Calculations on PtInSn in Pmmn with MACE-MPA-0 (machine-learned potential) (remark: without LO-TO splitting) yield a highest-frequency Γ mode without LO–TO splitting of 154 cm^-1.